HfMoN2 [P-6m2], neutral V_{N} center (next to 3 Hf and 2 Mo), 32-atom supercell by LDA -> density of states N(E) averaged over approximately EF ± 0.4 eV 0.432 states/eV per atom